Simulation summary

With r2SCAN, we obtain for an unsupported (110) film with a thickness of 0.87 nm, made of tetragonal Ru2Al3 (I4/mmm) (4-atomic-layer film with current flowing along [1-1-1] at 300 K) (remark: not checked against measurements) a width-normalized ballistic conductance of 5.13 G₀/nm, a Sharvin conductance per unit area of 0.457 ×10¹⁵ S/m², a ballistic G/A as a fraction of the bulk value of 1.40 and a conductivity normalised by its bulk value at the same constant τ of 1.14.
Calculations on a free-standing 0.65 nm thick (11-20) film of MoP (P-6m2) (4 atomic layers, with 5.6 F atoms/nm² adsorbed in an ordered layer on the top face, 300 K, current along [0001]) with PBEsol + non-self-consistent spin-orbit coupling on rescaled r²SCAN geometries (remark: not checked against measurements) yield a width-normalized ballistic conductance of 6.10 G₀/nm, a Sharvin conductance per unit area of 0.735 ×10¹⁵ S/m², a ballistic G/A as a fraction of the bulk value of 0.970, a conductivity normalised by its bulk value at the same constant τ of 0.579 and a ballistic conductance ratio G/G_clean (same crystallographic direction) of 1.11.
Calculations on an unsupported (0001) film with a thickness of 0.71 nm, made of hexagonal WC (P-6m2) (thickness 5 atomic layers, two W-terminated surfaces, plus an ordered top-side Cl adlayer, areal density 6.8 at./nm², T = 300 K, I ∥ [11-20]) with RPBE on rescaled r²SCAN geometries (remark: not checked against measurements; the adsorbed atoms are so close that they probably repel and overlap) yield a width-normalized ballistic conductance of 5.09 G₀/nm, a Sharvin conductance per unit area of 0.551 ×10¹⁵ S/m², a ballistic G/A as a fraction of the bulk value of 2.00, a conductivity normalised by its bulk value at the same constant τ of 1.31 and a ballistic conductance ratio G/G_clean (same crystallographic direction) of 0.974.
With r²SCAN on rescaled PBEsol geometries, we obtain for an unsupported (111) film with a thickness of 3 nm, made of cubic Co (Fm-3m) (15-atomic-layer film with current flowing along [10-1] at 300 K) (remark: not checked against measurements) a width-normalized ballistic conductance of 44.5 G₀/nm, a Sharvin conductance per unit area of 1.13 ×10¹⁵ S/m², a ballistic G/A as a fraction of the bulk value of 0.872, a conductivity normalised by its bulk value at the same constant τ of 0.854 and a majority-spin fraction of the ballistic conductance of 50 %.
With RPBE on rescaled r²SCAN geometries, we obtain for a free-standing 1.04 nm thick (0001) film of Pt2Al3 (P-3m1) (10 atomic layers, both faces Al-terminated and cut 0.97 Å above the next Pt layer, 300 K, current along [1-100]) (remark: not checked against measurements) a ballistic conductance per unit width for a Fermi level shift of -0.2 eV of 7.22 G₀/nm, a ballistic conductance per unit width for a Fermi level shift of -0.1 eV of 6.47 G₀/nm, a ballistic conductance per unit width for a Fermi level shift of +0.1 eV of 5.38 G₀/nm and a ballistic conductance per unit width for a Fermi level shift of +0.2 eV of 5.15 G₀/nm.
With PBEsol on rescaled r²SCAN geometries, we obtain for an unsupported (100) film with a thickness of 1.75 nm, made of cubic CoSi (P213) (32 at. layers, each face Co/Si-term. and cut 0.87 Å above next Co/Si layer, ordered N(ads) on top face, 5.2 at./nm², T = 300 K, I ∥ lower-conductance in-plane <100>) (remark: not checked against measurements; functionals differ widely on its moments) a ballistic conductance per unit width for a Fermi level shift of -0.2 eV of 5.06 G₀/nm, a ballistic conductance per unit width for a Fermi level shift of -0.1 eV of 4.13 G₀/nm, a ballistic conductance per unit width for a Fermi level shift of +0.1 eV of 3.78 G₀/nm and a ballistic conductance per unit width for a Fermi level shift of +0.2 eV of 3.31 G₀/nm.
With r2SCAN, we obtain for an unsupported (10-10) film with a thickness of 1.2 nm, made of hexagonal TaSi2 (P6222) (17 atomic planes, both surfaces truncated at the Si plane 0.66 Å above the next Si plane, current in the [1-210] direction at 300 K) (remark: not checked against measurements) a ballistic conductance per unit width for a Fermi level shift of -0.2 eV of 3.80 G₀/nm, a ballistic conductance per unit width for a Fermi level shift of -0.1 eV of 3.59 G₀/nm, a ballistic conductance per unit width for a Fermi level shift of +0.1 eV of 4.63 G₀/nm and a ballistic conductance per unit width for a Fermi level shift of +0.2 eV of 3.83 G₀/nm.
With PBEsol on rescaled r²SCAN geometries, we obtain for an unsupported (110) film with a thickness of 0.42 nm, made of cubic PtAl2 (Fm-3m) (2-atomic-layer film with current flowing along [001] at 300 K) (remark: not checked against measurements) a width-normalized ballistic conductance of 6.20 G₀/nm, a Sharvin conductance per unit area of 1.15 ×10¹⁵ S/m², a ballistic G/A as a fraction of the bulk value of 1.25 and a conductivity normalised by its bulk value at the same constant τ of 0.813.